crystal  symmetry  case  functional  energy of formation [eV/atom]
LaRh6Si4  P-6m2  -  r2SCAN meta-GGA  -1.03
YCoSb2  C2/c  spin polarization neglected  r2SCAN meta-GGA  -0.46
ZnAlAsSe  R3m  -  r²SCAN+rVV10  -0.72
A-type Tm2SiO5  -  -  B3LYP  -3.68
Er2Co2Pb  Cmmm  -  r2SCAN meta-GGA  -0.38
EuCo2As2  I4/mmm  -  r2SCAN meta-GGA  -0.66
ScGa2  Imma  -  GGA-PBE  -0.56
InGaSeS2  Cmc21  -  HSE06+D3  -0.73
CdBeSi2Se6  C222  -  r²SCAN+rVV10  -0.61
RaBaO2  P-3m1  -  r2SCAN meta-GGA  -2.64
NaTaTe2  Cm  -  r²SCAN+rVV10  -0.61
TiAsS  Immm  -  GGA-PBE  -0.96
GaHf11N12  P-62m  -  r2SCAN meta-GGA  -1.78
Bi2Si6O15  P63/m  -  PBE0  -2.55
YCu2  Imma  -  r²SCAN+rVV10  -0.24
C11H6O10  P21/c  -  r2SCAN meta-GGA  -0.79